{"formula": "the reaction Ta(CH3)Cl2* → TaCl2* + CH3* on Al-terminated Al3Ta(110)", "xc": "rev-vdW-DF2", "Ta-C bond length in the transition state (breaking bond) [Å]": 3.99, "ν‡ (magnitude of the imaginary frequency, fixed slab) [cm-1]": 34, "transition-state net Bader charge of the adsorbate [e]": -1.55, "ΔZPE‡ (forward) [eV]": -0.03}